Formula; Space group; Functional; Calculated E_gap [eV]
triclinic MgWO4·H2O; P-1, No. 2; HSE06; 6.50
trigonal Ca3MgSnTe5; P3m1, No. 156; G0W0 with spin-orbit coupling; 1.48